DFT results

crystal  symmetry  case  theory  remark  result
ordered Hf0.5Zr0.5O2  Pc, no. 7  pair made of a Ga dopant on a Hf site and a F dopant on an O site, polar orthorhombic phase, Hf and Zr in alternate (001) planes, charge -1, spin 1/2, on the O site with 2 Hf and 1 Zr at a mean 2.11 Å, about C1 symmetry, nucleus: Zr with 7 O at 2.01 to 2.30 Å, 3.45 Å from the atom with the most spin  HSE06  this charge is never the stable one; the sign means little, as η is near 1  ⁹¹Zr nuclear quadrupole coupling constant (NQCC) 25.6 MHz; asymmetry of the EFG tensor 0.92
monoclinic ZrO2  P21/c  N on O's site next to Nb on Zr's site, charge +1, spin 1/2, on the O site with 3 Zr at a mean 2.09 Å, about C1 symmetry, nucleus: Zr with 6 O at 2.06 to 2.25 Å and 1 N at 2.19 Å, 2.19 Å from the atom with the most spin  DD-PBE0 on HSE06 geometries  not checked against measurements; this charge is never the stable one  ⁹¹Zr nuclear quadrupole coupling constant (NQCC) -25.3 MHz
hafnium dioxide  Pca2_1, no. 29  pair made of a Zr dopant on a Hf site and a Zr dopant on a Hf site, charge -1, spin 1/2, about C1 symmetry, nucleus: Zr with 7 O at 2.08 to 2.27 Å, part of the defect and with the most spin  r²SCAN on HSE06 geometries  not checked against measurements; the electron may be partly the host's own  ⁹¹Zr nuclear quadrupole coupling constant (NQCC) 26.1 MHz
beta-gallia  C2/m, no. 12  pair made of a Zr dopant on a Ga site and a Fe dopant on a Ga site, charge +1, spin 5/2, on the Ga site with 6 O at a mean 2.00 Å and the Ga site with 6 O at a mean 2.00 Å, about C1 symmetry, nucleus: Zr with 6 O at 2.01 to 2.17 Å, part of the defect, 3.13 Å from the atom with the most spin  HSE06  not checked against measurements  ⁹¹Zr nuclear quadrupole coupling constant (NQCC) -31.2 MHz; asymmetry of the EFG tensor 0.49